First-principles data

| crystal | space group | case | functional | remark | result |
|---|---|---|---|---|---|
| GaN (gallium nitride) | - | iron-nitrogen pair (Fe_Ga–Nᵢ), total magnetic moment 4 μB for q = +2 and 3 μB for q = +1 | HISS | may be a broken-symmetry spin state; such values missed their lab check | spectral width of the emission at T = 0 K (e⁻ capture, initial q = +2) 0.46 eV |
| single Pd adatom at a close-packed step on the Au(100) surface | - | - | transition-state theory on PBEsol with r2SCAN+rVV10's prefactor | the same calculation in r2SCAN+rVV10 missed its lab check on barriers | hopping rate per path for step descent at 25 °C 8.6e-09 s⁻¹; hopping rate per path for step descent at 100 °C 0.00012 s⁻¹; hopping rate per path for step descent at 250 °C 6.0 s⁻¹; hopping rate per path for step descent at 400 °C 2500 s⁻¹ |
| amorphous multicomponent oxide with In, Ga and Zn cations in a mole ratio of 1:2:1 | - | O atom (bonded to 2 Ga and 1 Zn at 1.82 to 1.98 Å), undefected host, quenched structure no. 6 | r2SCAN | such values missed their lab check; a learned potential made the glass | ¹⁷O NMR quadrupolar coupling parameter C_Q 5.94 MHz; asymmetry ηQ of the quadrupole coupling tensor 0.34 |
| gas-phase ion-pair formation e⁻ + PdCpH → PdCp⁺ + H⁻ + e⁻ | - | - | r2SCAN-D4//ωB97X-D3(BJ) | not checked against measurements | thermochemical threshold Eth(0 K) 8.67 eV |
| cubic SrTiO3 (Pm-3m) with La on 3.7% of the Sr sites (6.2×10²⁰ cm⁻³) | - | periodic array of neutral dopants, at the undoped r2SCAN lattice, no spin-orbit coupling | LAK on r2SCAN geometries | not checked against measurements; forms that distort the whole host were lower | εF − εc 0.107 eV |
| CO₂ adsorbed on a bare GaAs(110) slab | - | adsorbed as the whole molecule, 0.74 per square nanometre | ωB97M-V//r2SCAN+rVV10 | the same calculation in r2SCAN+rVV10 missed its lab check | electronic adsorption energy ΔE_ads, exothermic negative -0.35 eV |
| Cl-for-O substitution in amorphous In-Zn oxide with 1 In to every 3 Zn | - | per-site values, averaged | HSE06 + transition-state theory with r2SCAN prefactors | a learned potential made the glass; not checked against measurements; a lower hop is often missed; one hop doesn't show how mobile it is | log10 of the lowest-barrier hop rate per second, charge +1, Cl moving to another site, at 100 °C -14.0; log10 of the lowest-barrier hop rate per second, charge +1, Cl moving to another site, at 250 °C -6.3; log10 of the lowest-barrier hop rate per second, charge +1, Cl moving to another site, at 400 °C -2.0 |
| antiferrodistortive strontium titanate | - | platinum substitutional on titanium, charge -1, spin 1/2, about C1 symmetry, nucleus: Ti with 6 O at 1.81 to 2.06 Å, 3.94 Å from the atom with the most spin | HSE06 | not checked against measurements; some of the distortion may be the host's own | ⁴⁷Ti quadrupolar coupling constant -33.1 MHz; asymmetry of the EFG tensor 0.10 |
| H-decorated O vacancy near the interface of amorphous ZrO₂ on amorphous Al₂O₃ | - | 0.6 Å into the a-ZrO₂ from interface 1 | HISS | one site in one model; the glass itself may hold the carrier; a nearby site is lower; a lower state of another sort isn't counted; the same calculation in HSE06 missed its lab check | +1/0 trap level above the valence band edge of amorphous ZrO₂ 5.14 eV |
| ordered Hf₀.₅Zr₀.₅O₂ | Pc | lanthanum-yttrium pair (La_Hf–Y_Zr), polar orthorhombic phase, Hf and Zr in alternate (001) planes, charge 0, atom: Y with 7 O at 2.19 to 2.35 Å, part of the defect | r2SCAN ΔSCF | such values missed their lab check, which had only other elements | Y 3d XPS chemical shift vs. Y on the Hf site (q = -1) 0.27 eV; initial-state Y 3d binding-energy shift with respect to the Y_Hf defect with charge -1 0.26 eV; final-state component of the Y 3d CLS (vs. Y_Hf with q = -1) 0.01 eV |
| Zn-Hf co-doped h-BN-like AlN (16.7% Zn, 16.7% Hf of cation sites), constrained to be planar | - | lattice-matched in plane to wurtzite (0001), biaxially strained by +3%, one SQS supercell (Al₃₂Zn₈Hf₈N₄₈) | PBEsol | not checked against measurements | a lattice parameter 3.315 Å; c 4.441 Å |
| a-In-Ga-O (cation ratio In:Ga = 2:1) | - | O atom (bonded to 2 In and 1 Ga at 1.84 to 2.13 Å), undefected host, quenched structure no. 8 | r2SCAN | such values missed their lab check; a learned potential made the glass | ¹⁷O NMR quadrupolar coupling parameter C_Q 6.15 MHz; asymmetry ηQ of the quadrupole coupling tensor 0.25 |